{"formula": "Ba-doped Pbcn Hf₀.₇₅Zr₀.₂₅O₂ (3.12 cat.% Ba) with compensating O vacancies on 1.56% of O sites", "case": "fully relaxed, single Hf₂₃Zr₈BaO₆₃ SQS", "xc": "DFT-r2SCAN", "remark": "not checked against measurements", "smallest pseudocubic lattice constant [Å]": 4.949, "middle pseudocubic lattice parameter [Å]": 5.239, "longest pseudocubic lattice constant [Å]": 5.725}
{"formula": "non-polar orthorhombic (Pbcn) HfO2 with La on 6.25% of the cation sites and H on 3.12% of the anion sites", "case": "stress-free, one quasi-random Hf30La2O62H2 cell", "xc": "DFT-PBEsol", "remark": "not checked against measurements", "smallest pseudocubic lattice constant [Å]": 4.958, "middle pseudocubic lattice parameter [Å]": 5.209, "longest pseudocubic lattice constant [Å]": 5.697}